Calculated properties

DFT-PBEsol gives ZrRuCo5Ge6 (space group #35) (+3% biaxial strain in the (010) plane, other dimensions held) a density of states within about 0.4 eV of the Fermi energy of 0.860 states/eV per atom, a strain energy of 32.93 meV/atom and a mean in-plane stress σ∥ (positive = tensile) of 12.31 GPa. DFT-PBEsol gives PbSnO2S (space group #123) a VRH shear modulus G of 57.26 GPa, a VRH Young's modulus of 144.6 GPa, an elastic tensor component C11 of 236.7 GPa, an elastic tensor component C12 of 84.22 GPa, an elastic tensor component C13 of 32.39 GPa and an elastic tensor component C33 of 167.9 GPa. MACE-MPA-0+D3(BJ) (machine-learned potential) gives ordered LiGa0.5Al0.5O2 (space group #7) (remark: without LO-TO splitting) an ω_max(Γ) of 771 cm⁻¹. PET-OMat-S+D3(BJ) (machine-learned potential) gives cubic CdF2 (+2.4% biaxial strain in the (111) plane) a strain energy of 4.098 meV/atom and a mean in-plane stress σ∥ (positive = tensile) of 2.043 GPa.